{"formula": "TaMoN", "sg": "P4/nmm", "case": "Hf substituting for Mo, 1 in 8", "xc": "DFT (r2SCAN)", "density of electronic states g(E) within roughly 0.4 eV on either side of the Fermi level [states/eV per atom]": 0.303}
{"formula": "Rh2Au3Zn4", "sg": "P-3m1", "xc": "DFT (LDA)", "density of electronic states g(E) within roughly 0.4 eV on either side of the Fermi level [states/eV per atom]": 0.268}
{"formula": "BaNb7O9", "sg": "P4/mmm", "case": "Cd_{Nb} center (site 3 of 3), 14.3% Cd", "xc": "HSE12s", "density of electronic states g(E) within roughly 0.4 eV on either side of the Fermi level [states/eV per atom]": 0.190}
{"formula": "Ti3C2N", "sg": "C2/m", "case": "Hf_{Ti} center (site 2 of 2), 1 in 15", "xc": "TM", "density of electronic states g(E) within roughly 0.4 eV on either side of the Fermi level [states/eV per atom]": 0.260}
{"formula": "cubic Pt3Al", "case": "Sn_{Al} center, 1 in 8", "xc": "r2SCAN+SOC", "density of electronic states g(E) within roughly 0.4 eV on either side of the Fermi level [states/eV per atom]": 0.538}
{"formula": "ZrNi4Ga", "sg": "F-43m", "case": "neutral Ga vacancy, 24-atom cell", "xc": "r2SCAN-L", "density of electronic states g(E) within roughly 0.4 eV on either side of the Fermi level [states/eV per atom]": 0.836}
{"formula": "Hf2ZrTaSe8", "sg": "Pm", "xc": "r2SCAN+D3(BJ)", "density of electronic states g(E) within roughly 0.4 eV on either side of the Fermi level [states/eV per atom]": 0.286}
{"formula": "Zr2Cu2P3", "sg": "P-1", "case": "As_{P} center (next to 4 Cu and 3 Zr), 1 in 12", "xc": "GAM", "density of electronic states g(E) within roughly 0.4 eV on either side of the Fermi level [states/eV per atom]": 0.379}
{"formula": "La2TiIr4P3", "sg": "P-4m2", "xc": "SG4", "density of electronic states g(E) within roughly 0.4 eV on either side of the Fermi level [states/eV per atom]": 0.557}
{"formula": "rocksalt USb", "xc": "DFT-PBEsol", "density of electronic states g(E) within roughly 0.4 eV on either side of the Fermi level [states/eV per atom]": 3.348, "degree of spin polarisation around E_F [%]": 82.62, "largest atomic spin magnetic moment [μ_B]": 2.232, "lab value": "ordered moment 2.8 μB (NaCl type, for U)"}
{"formula": "FeIr3", "sg": "P4/mmm", "case": "Mg_{Ir} center (site 1 of 2), 1 in 24", "xc": "DFT (r2SCAN)", "density of electronic states g(E) within roughly 0.4 eV on either side of the Fermi level [states/eV per atom]": 0.883, "total spin magnetic moment of the cell [μ_B]": 0.001, "largest atomic spin magnetic moment [μ_B]": 3.097}
{"formula": "V4Ru4Ir5", "sg": "I4/m", "xc": "hybrid DFT (HSE06)", "density of electronic states g(E) within roughly 0.4 eV on either side of the Fermi level [states/eV per atom]": 0.575}